{"formula": "Zn3BeS4", "sg": "R3m", "xc": "r2SCANh", "E_f [eV per atom]": -1.04}
{"formula": "CaMgPd", "sg": "Pnma", "xc": "r2SCAN", "net magnetization [μ_B/atom]": 0.00}
{"formula": "ordered AlSb0.75As0.25", "sg": "I-42m", "case": "temperature: 300", "xc": "Boltzmann equation in r2SCAN", "lattice thermal conductivity (κxx + κyy + κzz)/3 at room temperature (r2SCAN, BTE) [W/m-K]": 41.14, "lattice thermal conductivity along the least conductive direction at room temperature (BTE, r2SCAN) [W/m-K]": 38.10, "max-to-min anisotropy ratio of the phonon thermal conductivity at room temperature from r²SCAN BTE calculations": 1.12, "mean phonon Γ/ω at room temperature (r2SCAN BTE) [%]": 0.20, "relative coherence contribution to the lattice thermal conductivity at room temperature (BTE, r2SCAN) [%]": 0.00}
{"formula": "Mg2AlCr3S8", "sg": "R-3m", "xc": "r2SCAN", "largest site-resolved magnetic moment [μ_B]": 2.79, "saturation magnetic polarisation Js [T]": 0.00, "min(E_non-FM) − EFM [meV per magnetic atom]": -5}
{"formula": "BaAu2SiSe4", "sg": "I222", "xc": "HSE06 with spin-orbit coupling where it matters, at 300 K", "m*_DOS,e (HSE06) [m_e]": 0.28}
{"formula": "Sm3GaS6", "sg": "Cmc21", "xc": "r2SCAN", "remark": "4f levels left out", "calculated band gap [eV]": 2.39}
{"formula": "AgCuZnGeTe4", "sg": "I-4", "case": "carriers: electrons", "xc": "HSE06", "smallest vertical energy difference, up to 5 eV, between the electron band and the next band near the conduction band edge in HSE06 [eV]": 1.38}
{"formula": "CaMg2Al2N4", "sg": "P1", "case": "temperature: 300, grain: 20", "xc": "Boltzmann equation in PET-MAD, on a structure that the potential relaxed and DFT didn't", "average lattice thermal conductivity at room temperature from the Boltzmann transport equation with a machine-learned potential [W/m-K]": 5.10, "BTE-calculated κ_latt in the direction of easiest heat flow at room temperature (ML interatomic potential) [W/m-K]": 5.75, "lattice thermal conductivity along the least conductive direction at room temperature (BTE, machine-learned potential) [W/m-K]": 4.19, "ratio of maximum to minimum directional lattice thermal conductivity at room temperature from the Boltzmann transport equation with a machine learning interatomic potential": 1.37, "direction-averaged LTC in the isotopically pure limit at room temperature (MLP-based phonon BTE) [W/m-K]": 5.17, "avg. phonon linewidth/frequency (300 K, BTE, ML potential) [%]": 1.65}